We ran RPBE//rev-vdW-DF2 on the reaction MoHCp(CO)3* → MoHCp(CO)2* + CO* on Mo(110) precovered with 9.1 NH per nm² (1.75 nm² cell) (remark: the layer has a lower arrangement that the search missed) and found that its energy of the transition state relative to the gas-phase reactant is -0.94 eV and its energy of the transition state less that on the clean surface, both relative to the gas is 1.94 eV.
When the reaction HI* → H* + I* on Ru(0001) precovered with 1.9 (Cp) per nm² (1.59 nm² cell) is calculated with r²SCAN+rVV10//rev-vdW-DF2 (remark: the same calculation in rev-vdW-DF2 missed its lab check on clean surfaces' barriers; any barrier to entering the layer is left out), the energy of the transition state relative to the gas-phase reactant is -0.60 eV.